First-principles data

| Crystal | Symmetry | Functional | ΔH<sub>mix</sub> relative to InAlN<sub>2</sub> (P3m1) and ScAlN<sub>2</sub> (P3m1) [meV/atom] |
|---|---|---|---|
| ScIn<sub>2</sub>Al<sub>3</sub>N<sub>6</sub> | P3m1, #156 | MACE-MPA-0 (machine-learned potential) | -1.416 |